compound & symmetry & system & method & result \\
\hline
NaMn2SbSe & I41md & - & r2SCAN meta-GGA & largest atomic moment 4.07 μB; magnetisation 0.00 T; lead of parallel spins over the best other order -382 meV per magnetic atom \\
Li3Cu2O4 & C2/m & - & r2SCANh & largest atomic moment 0.69 μB; magnetisation 0.00 T \\
Zr$_2$Cu$_6$Be$_{11}$ & R3m, #160 & - & r2SCAN meta-GGA & volume 11 Å³ per atom \\
Co$_5$Pd & P4/mmm, #123 & double counting: fixed, kelvin: 600 & PBEsol+DMFT at 600 K with a fixed double counting, paramagnetic & paramagnet's gap by DMFT 0.0 eV; mass enhancement by DMFT 3.9; electronic heat capacity coefficient γ by DMFT, per formula unit 216.8 mJ/(mol K²); paramagnet's largest lasting local moment along one axis by DMFT 1.4 μB; largest instantaneous local moment along one axis by DMFT 1.83 μB \\